According to optB88-vdW on rev-vdW-DF2 geometries, an ordered monolayer of the alkyne C6H10 (R-C≡CH → RCC* + ½ H2, R = butyl) on clean Co(0001) (grafting density 5.44 molecules/nm², 2 per simulation cell) (remark: not checked against measurements; uncertain by about 0.2 μB) has an adsorption-induced change in the spin magnetic moment of the ferromagnetic slab of -1.8 μB per molecule.